First-principles data

Calculations on bond scission in a free B(AsH<sub>3</sub>) molecule yielding B and AsH<sub>3</sub> with r2SCAN-D4//ωB97X-D3(BJ) (remark: not checked against measurements) yield a BDE(0 K) of 0.48 eV.